{"formula": "tetragonal V-Co-Ga compound VCo4Ga3", "sg": "P4/mmm, No. 123", "xc": "PET-OMat-S (machine-learned potential)", "polycrystalline shear modulus in the Voigt-Reuss-Hill approximation [GPa]": 61.43, "isotropic Young's modulus in the Voigt–Reuss–Hill (VRH) scheme [GPa]": 164.5, "elastic stiffness c11 [GPa]": 207.3, "elastic stiffness c12 [GPa]": 151.7, "elastic stiffness c13 [GPa]": 150.6, "elastic stiffness c33 [GPa]": 211.9}
{"formula": "tetragonal CaRuO4 (calcium ruthenium oxide)", "sg": "I41/amd, No. 141", "xc": "MACE-MPA-0 (machine-learned potential)", "polycrystalline shear modulus in the Voigt-Reuss-Hill approximation [GPa]": 18.76, "isotropic Young's modulus in the Voigt–Reuss–Hill (VRH) scheme [GPa]": 51.67, "polycrystalline Poisson's ratio ν (Hill average)": 0.377, "isotropic aggregate VP [km/s]": 5.054, "polycrystalline transverse sound velocity [km/s]": 2.247, "Debye temperature from elastic constants [K]": 304.2}
{"formula": "cubic lead zinc tungstate", "sg": "Fm-3m, No. 225", "xc": "PET-OMat-S (machine-learned potential)", "polycrystalline shear modulus in the Voigt-Reuss-Hill approximation [GPa]": 40.99, "isotropic Young's modulus in the Voigt–Reuss–Hill (VRH) scheme [GPa]": 111.8, "elastic stiffness c11 [GPa]": 176.4, "elastic stiffness c12 [GPa]": 116.8, "elastic stiffness c44 [GPa]": 50.74, "polycrystalline Poisson's ratio ν (Hill average)": 0.364}
{"formula": "tetragonal MgCdZn2O4 (magnesium cadmium zinc oxide)", "sg": "I-42m, No. 121", "xc": "MACE-MPA-0 (machine-learned potential)", "polycrystalline shear modulus in the Voigt-Reuss-Hill approximation [GPa]": 33.45, "isotropic Young's modulus in the Voigt–Reuss–Hill (VRH) scheme [GPa]": 90.97, "elastic stiffness c11 [GPa]": 133.9, "elastic stiffness c12 [GPa]": 98.83, "elastic stiffness c13 [GPa]": 95.97, "elastic stiffness c33 [GPa]": 124.8}
{"formula": "HgCdSTe", "sg": "R3m", "xc": "DFT (PBEsol)", "polycrystalline shear modulus in the Voigt-Reuss-Hill approximation [GPa]": 14.25, "isotropic Young's modulus in the Voigt–Reuss–Hill (VRH) scheme [GPa]": 38.90, "elastic stiffness c11 [GPa]": 70.15, "elastic stiffness c12 [GPa]": 36.18, "elastic stiffness c13 [GPa]": 34.29, "elastic stiffness c33 [GPa]": 80.87}
{"formula": "rhombohedral Sn4Pb4SeTe7", "sg": "R3m, No. 160", "xc": "MACE-MPA-0 (machine-learned potential)", "polycrystalline shear modulus in the Voigt-Reuss-Hill approximation [GPa]": 20.21, "isotropic Young's modulus in the Voigt–Reuss–Hill (VRH) scheme [GPa]": 51.52, "elastic stiffness c11 [GPa]": 63.93, "elastic stiffness c12 [GPa]": 20.39, "elastic stiffness c13 [GPa]": 29.98, "elastic stiffness c33 [GPa]": 54.02}
{"formula": "orthorhombic PtSi4 (platinum silicide)", "sg": "Ccce, No. 68", "xc": "SevenNet-l3i5 (machine-learned potential)", "polycrystalline shear modulus in the Voigt-Reuss-Hill approximation [GPa]": 29.60, "isotropic Young's modulus in the Voigt–Reuss–Hill (VRH) scheme [GPa]": 81.94, "polycrystalline Poisson's ratio ν (Hill average)": 0.384, "isotropic aggregate VP [km/s]": 4.929, "polycrystalline transverse sound velocity [km/s]": 2.137, "Debye temperature from elastic constants [K]": 286.7}
{"formula": "rhombohedral CdHg2Zn2Te5 (cadmium mercury zinc telluride)", "sg": "R3m, No. 160", "xc": "Stillinger-Weber (force field)", "polycrystalline shear modulus in the Voigt-Reuss-Hill approximation [GPa]": 18.01, "isotropic Young's modulus in the Voigt–Reuss–Hill (VRH) scheme [GPa]": 47.95, "elastic stiffness c11 [GPa]": 77.23, "elastic stiffness c12 [GPa]": 37.18, "elastic stiffness c13 [GPa]": 31.82, "elastic stiffness c33 [GPa]": 71.02}
{"formula": "rhombohedral RbYBiH (rubidium yttrium bismuth hydride)", "sg": "R3m, No. 160", "xc": "PET-OMAD-S (machine-learned potential)", "polycrystalline shear modulus in the Voigt-Reuss-Hill approximation [GPa]": 7.56, "isotropic Young's modulus in the Voigt–Reuss–Hill (VRH) scheme [GPa]": 19.45, "elastic stiffness c11 [GPa]": 26.82, "elastic stiffness c12 [GPa]": 11.83, "elastic stiffness c13 [GPa]": 7.86, "elastic stiffness c33 [GPa]": 28.23}
{"formula": "tetragonal Co-Pt-Pd compound CoPt2Pd", "sg": "P4/mmm, No. 123", "xc": "PET-OMat-S (machine-learned potential)", "polycrystalline shear modulus in the Voigt-Reuss-Hill approximation [GPa]": 77.77, "isotropic Young's modulus in the Voigt–Reuss–Hill (VRH) scheme [GPa]": 205.4, "elastic stiffness c11 [GPa]": 347.8, "elastic stiffness c12 [GPa]": 96.16, "elastic stiffness c13 [GPa]": 144.8, "elastic stiffness c33 [GPa]": 256.1}
{"formula": "cubic Ba2GaNbO6 (barium gallium niobium oxide)", "sg": "Fm-3m, No. 225", "xc": "MACE-MPA-0 (machine-learned potential)", "polycrystalline shear modulus in the Voigt-Reuss-Hill approximation [GPa]": 75.19, "isotropic Young's modulus in the Voigt–Reuss–Hill (VRH) scheme [GPa]": 191.4, "polycrystalline Poisson's ratio ν (Hill average)": 0.273, "isotropic aggregate VP [km/s]": 6.082, "polycrystalline transverse sound velocity [km/s]": 3.399, "Debye temperature from elastic constants [K]": 471.9}
{"formula": "tetragonal lead tungstate", "sg": "I41/amd, No. 141", "xc": "SevenNet-0 (machine-learned potential)", "polycrystalline shear modulus in the Voigt-Reuss-Hill approximation [GPa]": 16.34, "isotropic Young's modulus in the Voigt–Reuss–Hill (VRH) scheme [GPa]": 45.30, "elastic stiffness c11 [GPa]": 110.3, "elastic stiffness c12 [GPa]": 34.71, "elastic stiffness c13 [GPa]": 49.65, "elastic stiffness c33 [GPa]": 111.5}
{"formula": "La4Zn3Cu", "sg": "Pmm2", "xc": "PET-OMat-S (machine-learned potential)", "polycrystalline shear modulus in the Voigt-Reuss-Hill approximation [GPa]": 9.68, "isotropic Young's modulus in the Voigt–Reuss–Hill (VRH) scheme [GPa]": 26.81, "polycrystalline Poisson's ratio ν (Hill average)": 0.386, "isotropic aggregate VP [km/s]": 2.852, "polycrystalline transverse sound velocity [km/s]": 1.230, "Debye temperature from elastic constants [K]": 138.8}
{"formula": "orthorhombic Ba-Ni-Bi compound BaNiBi2", "sg": "Cmcm, No. 63", "xc": "PET-OMat-S (machine-learned potential)", "polycrystalline shear modulus in the Voigt-Reuss-Hill approximation [GPa]": 14.78, "isotropic Young's modulus in the Voigt–Reuss–Hill (VRH) scheme [GPa]": 39.94, "polycrystalline Poisson's ratio ν (Hill average)": 0.352, "isotropic aggregate VP [km/s]": 2.737, "polycrystalline transverse sound velocity [km/s]": 1.309, "Debye temperature from elastic constants [K]": 141.7}
{"formula": "cubic titanium dioxide", "sg": "Fd-3m, No. 227", "observed": "TiO2 (phase not stated): Young's modulus = 290 GPa (ceramic); TiO2 (rutile, P42/mnm): shear modulus = 111.5 GPa (polycrystal, 298 K), Poisson's ratio = 0.278 (single crystal, 298 K, Hill average from single-crystal constants, ultrasonic pulse), longitudinal speed of sound = 9.21 km/s (isotropic polycrystalline average), transverse speed of sound = 5.138 km/s (single crystal, 298 K, Hill average from single-crystal constants, ultrasonic pulse)", "xc": "DFT (LDA)", "polycrystalline shear modulus in the Voigt-Reuss-Hill approximation [GPa]": 17.04, "isotropic Young's modulus in the Voigt–Reuss–Hill (VRH) scheme [GPa]": 48.40, "polycrystalline Poisson's ratio ν (Hill average)": 0.420, "isotropic aggregate VP [km/s]": 8.149, "polycrystalline transverse sound velocity [km/s]": 3.027}
{"formula": "orthorhombic PbGeAs2", "sg": "Fdd2, No. 43", "xc": "PET-OMat-S (machine-learned potential)", "remark": "doubtful: it relaxed to a cell whose proportions differ from the given one's by over 8%", "polycrystalline shear modulus in the Voigt-Reuss-Hill approximation [GPa]": 19.64, "isotropic Young's modulus in the Voigt–Reuss–Hill (VRH) scheme [GPa]": 50.36, "polycrystalline Poisson's ratio ν (Hill average)": 0.282, "isotropic aggregate VP [km/s]": 3.141, "polycrystalline transverse sound velocity [km/s]": 1.731, "Debye temperature from elastic constants [K]": 190.9}
{"formula": "rhombohedral ordered GaP0.5As0.5", "sg": "R-3m, No. 166", "xc": "DFT (r2SCAN)", "polycrystalline shear modulus in the Voigt-Reuss-Hill approximation [GPa]": 50.56, "isotropic Young's modulus in the Voigt–Reuss–Hill (VRH) scheme [GPa]": 123.5, "elastic stiffness c11 [GPa]": 144.8, "elastic stiffness c12 [GPa]": 41.31, "elastic stiffness c13 [GPa]": 28.06}
{"formula": "tetragonal ordered Mg0.4Cd0.6S", "sg": "I-4m2, No. 119", "xc": "CHGNet 0.3.0 (machine-learned potential)", "polycrystalline shear modulus in the Voigt-Reuss-Hill approximation [GPa]": 11.85, "isotropic Young's modulus in the Voigt–Reuss–Hill (VRH) scheme [GPa]": 32.93, "elastic stiffness c11 [GPa]": 56.79, "elastic stiffness c12 [GPa]": 42.69, "elastic stiffness c13 [GPa]": 47.33, "elastic stiffness c33 [GPa]": 62.13}
{"formula": "Mo6C5", "sg": "C2/m", "xc": "SevenNet-l3i5 (machine-learned potential)", "polycrystalline shear modulus in the Voigt-Reuss-Hill approximation [GPa]": 69.53, "isotropic Young's modulus in the Voigt–Reuss–Hill (VRH) scheme [GPa]": 190.9, "polycrystalline Poisson's ratio ν (Hill average)": 0.373, "isotropic aggregate VP [km/s]": 6.350, "polycrystalline transverse sound velocity [km/s]": 2.859, "Debye temperature from elastic constants [K]": 428.0}
{"formula": "tetragonal V-Fe-Pt compound V2FePt5", "sg": "P-4m2, No. 115", "xc": "MACE-MPA-0 (machine-learned potential)", "polycrystalline shear modulus in the Voigt-Reuss-Hill approximation [GPa]": 109.0, "isotropic Young's modulus in the Voigt–Reuss–Hill (VRH) scheme [GPa]": 282.6, "elastic stiffness c11 [GPa]": 334.5, "elastic stiffness c12 [GPa]": 196.9, "elastic stiffness c13 [GPa]": 172.9, "elastic stiffness c33 [GPa]": 335.3}
{"formula": "cubic Ni-Al compound NiAl2", "sg": "Fm-3m, No. 225", "case": "fixed PdAl2 cell", "xc": "DFT (PBEsol)", "remark": "doubtful: differences from other cells or methods may come from unequal k-meshes, smearings or other settings", "polycrystalline shear modulus in the Voigt-Reuss-Hill approximation [GPa]": 41.34, "isotropic Young's modulus in the Voigt–Reuss–Hill (VRH) scheme [GPa]": 102.2, "elastic stiffness c11 [GPa]": 119.4, "elastic stiffness c12 [GPa]": 37.22, "elastic stiffness c44 [GPa]": 41.49}
{"formula": "trigonal ordered AlTe0.5Se0.5", "sg": "P3m1, No. 156", "xc": "rev-vdW-DF2", "polycrystalline shear modulus in the Voigt-Reuss-Hill approximation [GPa]": 16.72, "isotropic Young's modulus in the Voigt–Reuss–Hill (VRH) scheme [GPa]": 41.53, "elastic stiffness c11 [GPa]": 78.17, "elastic stiffness c12 [GPa]": 21.36, "elastic stiffness c13 [GPa]": 9.97}
{"formula": "monoclinic Co5NiSi6 (cobalt nickel silicide)", "sg": "C2/m, No. 12", "xc": "MACE-MPA-0 (machine-learned potential)", "polycrystalline shear modulus in the Voigt-Reuss-Hill approximation [GPa]": 48.97, "isotropic Young's modulus in the Voigt–Reuss–Hill (VRH) scheme [GPa]": 137.9, "polycrystalline Poisson's ratio ν (Hill average)": 0.408, "isotropic aggregate VP [km/s]": 6.778, "polycrystalline transverse sound velocity [km/s]": 2.674, "Debye temperature from elastic constants [K]": 411.4}
{"formula": "trigonal Mo2ZrSiC4", "sg": "P3m1, No. 156", "xc": "PET-OMAD-S (machine-learned potential)", "polycrystalline shear modulus in the Voigt-Reuss-Hill approximation [GPa]": 77.92, "isotropic Young's modulus in the Voigt–Reuss–Hill (VRH) scheme [GPa]": 206.2, "elastic stiffness c11 [GPa]": 347.1, "elastic stiffness c12 [GPa]": 199.6, "elastic stiffness c13 [GPa]": 112.9, "elastic stiffness c33 [GPa]": 256.3}